- Ba4US6 (R-3c): r2SCAN+rVV10 electron DOS effective mass 6.1 m0, effective density of states at the conduction band edge at 300 K 3.8e+20 cm^-3, energy of the next same-spin conduction band above the lowest conduction band 0.00 eV, hole effective mass mh* 26 m0, mh* (DOS) 8.3 m0, 300 K effective density of valence-band states NV 6e+20 cm^-3
- Ca4SiI4 (C2/m): r2SCAN+rVV10 electron DOS effective mass 1.1 m0, effective density of states at the conduction band edge at 300 K 3e+19 cm^-3, splitting between the lowest and second-lowest conduction bands 0.67 eV, hole effective mass mh* 0.91 m0, mh* (DOS) 2.3 m0, 300 K effective density of valence-band states NV 8.5e+19 cm^-3
- NaSm2CuS4 (Cmcm): DFT-r2SCAN electron DOS effective mass 1.1 m0, effective density of states at the conduction band edge at 300 K 2.8e+19 cm^-3, splitting between the lowest and second-lowest conduction bands 0.00 eV, hole effective mass mh* 1.0 m0, mh* (DOS) 1.7 m0, 300 K effective density of valence-band states NV 5.6e+19 cm^-3
- AgPtSbS3 (P212121): DFT-r2SCAN electron DOS effective mass 1.6 m0, effective density of states at the conduction band edge at 300 K 5e+19 cm^-3, splitting between the lowest and second-lowest conduction bands 0.00 eV, hole effective mass mh* 1.1 m0, mh* (DOS) 2.1 m0, 300 K effective density of valence-band states NV 7.8e+19 cm^-3
- ordered LiGa0.5Al0.5Te2 (I-4): r2SCAN+rVV10 electron DOS effective mass 0.52 m0, effective density of states at the conduction band edge at 300 K 9.5e+18 cm^-3, splitting between the lowest and second-lowest conduction bands 0.78 eV, hole effective mass mh* 0.65 m0, mh* (DOS) 0.64 m0, 300 K effective density of valence-band states NV 1.3e+19 cm^-3
- YBiO4 (P21/c): DFT-r2SCAN electron DOS effective mass 0.45 m0, effective density of states at the conduction band edge at 300 K 7.5e+18 cm^-3, splitting between the lowest and second-lowest conduction bands 1.25 eV, hole effective mass mh* 5.1 m0, mh* (DOS) 7.6 m0, 300 K effective density of valence-band states NV 5.2e+20 cm^-3
- TmNbO4 (C2/c): DFT-r2SCAN electron DOS effective mass 3.7 m0, effective density of states at the conduction band edge at 300 K 1.8e+20 cm^-3, splitting between the lowest and second-lowest conduction bands 0.00 eV, hole effective mass mh* 2.4 m0, mh* (DOS) 3.0 m0, 300 K effective density of valence-band states NV 1.3e+20 cm^-3
- Tl2US4 (Pbam): r2SCAN+rVV10 electron DOS effective mass 8.9 m0, effective density of states at the conduction band edge at 300 K 6.7e+20 cm^-3, splitting between the lowest and second-lowest conduction bands 0.00 eV, hole effective mass mh* 1.0 m0, mh* (DOS) 1.1 m0, 300 K effective density of valence-band states NV 2.8e+19 cm^-3
- PrSmBr5 (P21/m): r2SCAN+rVV10 electron DOS effective mass 2.3 m0, effective density of states at the conduction band edge at 300 K 8.6e+19 cm^-3, energy of the next same-spin conduction band above the lowest conduction band 0.02 eV, hole effective mass mh* 8.6 m0, mh* (DOS) 8.5 m0, 300 K effective density of valence-band states NV 6.2e+20 cm^-3
- Ca2InGaS5 (Cmc21): DFT-r2SCAN electron DOS effective mass 0.59 m0, effective density of states at the conduction band edge at 300 K 1.2e+19 cm^-3, splitting between the lowest and second-lowest conduction bands 0.30 eV, hole effective mass mh* 1.9 m0, mh* (DOS) 4.1 m0, 300 K effective density of valence-band states NV 2.1e+20 cm^-3
- C12H12CuN2O8 (P-1): r2SCAN+rVV10 electron DOS effective mass 17 m0, effective density of states at the conduction band edge at 300 K 1.7e+21 cm^-3, energy of the next same-spin conduction band above the lowest conduction band 0.68 eV, E_CBM(opposite spin) − E_CBM 0.67 eV, mh* (DOS) 14 m0, 300 K effective density of valence-band states NV 1.4e+21 cm^-3
- TlAuI6 (P-1): r2SCAN+rVV10 electron DOS effective mass 0.74 m0, effective density of states at the conduction band edge at 300 K 1.6e+19 cm^-3, splitting between the lowest and second-lowest conduction bands 0.95 eV, hole effective mass mh* 1.1 m0, mh* (DOS) 1.7 m0, 300 K effective density of valence-band states NV 5.6e+19 cm^-3
- ZnSnF6 (zinc hexafluorostannate) (P-31c): DFT-r2SCAN electron DOS effective mass 0.52 m0, effective density of states at the conduction band edge at 300 K 9.4e+18 cm^-3, splitting between the lowest and second-lowest conduction bands 1.55 eV, hole effective mass mh* 5.2 m0, mh* (DOS) 11 m0, 300 K effective density of valence-band states NV 9.7e+20 cm^-3
- RbRhF6 (R-3): DFT-r2SCAN electron DOS effective mass 19 m0, effective density of states at the conduction band edge at 300 K 2.1e+21 cm^-3, energy of the next same-spin conduction band above the lowest conduction band 0.00 eV, hole effective mass mh* 46 m0, mh* (DOS) 26 m0, 300 K effective density of valence-band states NV 3.4e+21 cm^-3
- Cu2TcCl6 (R-3): r2SCAN+rVV10 electron DOS effective mass 4.1 m0, effective density of states at the conduction band edge at 300 K 2.1e+20 cm^-3, energy of the next same-spin conduction band above the lowest conduction band 0.04 eV, hole effective mass mh* 9.3 m0, mh* (DOS) 17 m0, 300 K effective density of valence-band states NV 1.7e+21 cm^-3
- (NH4)2CuF4·2H2O (C2/c): r2SCAN+rVV10 electron DOS effective mass 22 m0, effective density of states at the conduction band edge at 300 K 2.6e+21 cm^-3, energy of the next same-spin conduction band above the lowest conduction band 0.00 eV, hole effective mass mh* 22 m0, mh* (DOS) 17 m0, 300 K effective density of valence-band states NV 1.8e+21 cm^-3
- Rb3BeF5 (I4/mcm): DFT-r2SCAN electron DOS effective mass 0.50 m0, effective density of states at the conduction band edge at 300 K 8.9e+18 cm^-3, splitting between the lowest and second-lowest conduction bands 2.22 eV, hole effective mass mh* 4.1 m0, mh* (DOS) 20 m0, 300 K effective density of valence-band states NV 2.2e+21 cm^-3
- Na2MgSe2 (Ibam): r2SCAN+rVV10 electron DOS effective mass 0.24 m0, effective density of states at the conduction band edge at 300 K 3e+18 cm^-3, splitting between the lowest and second-lowest conduction bands 1.18 eV, hole effective mass mh* 1.5 m0, mh* (DOS) 4.0 m0, 300 K effective density of valence-band states NV 2e+20 cm^-3
- CsAgBaBr4 (P21/m): r2SCAN+rVV10 electron DOS effective mass 0.40 m0, effective density of states at the conduction band edge at 300 K 6.4e+18 cm^-3, splitting between the lowest and second-lowest conduction bands 1.19 eV, hole effective mass mh* 1.6 m0, mh* (DOS) 3.6 m0, 300 K effective density of valence-band states NV 1.7e+20 cm^-3
- Ruddlesden-Popper NaYTiO4 (Pbcm): DFT-r2SCAN electron DOS effective mass 2.2 m0, effective density of states at the conduction band edge at 300 K 8e+19 cm^-3, splitting between the lowest and second-lowest conduction bands 0.01 eV, hole effective mass mh* 1.6 m0, mh* (DOS) 2.5 m0, 300 K effective density of valence-band states NV 1e+20 cm^-3
- ordered EuI1.5Br0.5 (P3m1): r2SCAN+rVV10 electron DOS effective mass 1.2 m0, effective density of states at the conduction band edge at 300 K 3.2e+19 cm^-3, energy of the next same-spin conduction band above the lowest conduction band 0.04 eV, E_CBM(opposite spin) − E_CBM 0.55 eV, hole effective mass mh* 19 m0, mh* (DOS) 9.2 m0
- LaInSe2 (Amm2): r2SCAN+rVV10 electron DOS effective mass 1.2 m0, effective density of states at the conduction band edge at 300 K 3.5e+19 cm^-3, splitting between the lowest and second-lowest conduction bands 1.12 eV, hole effective mass mh* 0.37 m0, mh* (DOS) 0.45 m0, 300 K effective density of valence-band states NV 7.5e+18 cm^-3
- La2AtBr5 (Pm): r2SCAN+rVV10 electron DOS effective mass 14 m0, effective density of states at the conduction band edge at 300 K 1.3e+21 cm^-3, splitting between the lowest and second-lowest conduction bands 0.00 eV, hole effective mass mh* 1.7 m0, mh* (DOS) 1.9 m0, 300 K effective density of valence-band states NV 6.4e+19 cm^-3
- AgBiGe2S6 (C2/c): DFT-r2SCAN electron DOS effective mass 1.0 m0, effective density of states at the conduction band edge at 300 K 2.5e+19 cm^-3, splitting between the lowest and second-lowest conduction bands 0.51 eV, hole effective mass mh* 0.91 m0, mh* (DOS) 0.95 m0, 300 K effective density of valence-band states NV 2.3e+19 cm^-3
- HgCdSnSe4 (I-4): r2SCAN+rVV10 electron DOS effective mass 0.11 m0, effective density of states at the conduction band edge at 300 K 8.8e+17 cm^-3, splitting between the lowest and second-lowest conduction bands 2.14 eV, hole effective mass mh* 0.64 m0, mh* (DOS) 1.5 m0, 300 K effective density of valence-band states NV 4.5e+19 cm^-3
- RbMgBr3 (P63/mmc): r2SCAN+rVV10 electron DOS effective mass 0.31 m0, effective density of states at the conduction band edge at 300 K 4.3e+18 cm^-3, splitting between the lowest and second-lowest conduction bands 0.77 eV, hole effective mass mh* 1.4 m0, mh* (DOS) 1.3 m0, 300 K effective density of valence-band states NV 3.8e+19 cm^-3
- Bi25VO40 (C2): DFT-r2SCAN electron DOS effective mass 1.3 m0, effective density of states at the conduction band edge at 300 K 3.7e+19 cm^-3, splitting between the lowest and second-lowest conduction bands 0.01 eV, hole effective mass mh* 21 m0, mh* (DOS) 9.7 m0, 300 K effective density of valence-band states NV 7.5e+20 cm^-3
- KNa2IrN2 (Pnnm): DFT-r2SCAN electron DOS effective mass 7.9 m0, effective density of states at the conduction band edge at 300 K 5.6e+20 cm^-3, splitting between the lowest and second-lowest conduction bands 0.00 eV, hole effective mass mh* 1.7 m0, mh* (DOS) 6.8 m0, 300 K effective density of valence-band states NV 4.5e+20 cm^-3
- RbSc(AsO4)F (Pna21): DFT-r2SCAN electron DOS effective mass 0.65 m0, effective density of states at the conduction band edge at 300 K 1.3e+19 cm^-3, splitting between the lowest and second-lowest conduction bands 0.12 eV, hole effective mass mh* 21 m0, mh* (DOS) 14 m0, 300 K effective density of valence-band states NV 1.3e+21 cm^-3
- C10H12Cl2O4 (P21/c): r2SCAN+rVV10 electron DOS effective mass 4.6 m0, effective density of states at the conduction band edge at 300 K 2.5e+20 cm^-3, splitting between the lowest and second-lowest conduction bands 0.28 eV, hole effective mass mh* 14 m0, mh* (DOS) 11 m0, 300 K effective density of valence-band states NV 8.7e+20 cm^-3
- C13H15N3S (Cc): r2SCAN+rVV10 electron DOS effective mass 5.2 m0, effective density of states at the conduction band edge at 300 K 2.9e+20 cm^-3, splitting between the lowest and second-lowest conduction bands 0.00 eV, hole effective mass mh* 22 m0, mh* (DOS) 13 m0, 300 K effective density of valence-band states NV 1.1e+21 cm^-3
- Ca3Ag2Si4O14 (C2/c): DFT-r2SCAN electron DOS effective mass 9.1 m0, effective density of states at the conduction band edge at 300 K 6.9e+20 cm^-3, splitting between the lowest and second-lowest conduction bands 0.00 eV, hole effective mass mh* 12 m0, mh* (DOS) 9.6 m0, 300 K effective density of valence-band states NV 7.4e+20 cm^-3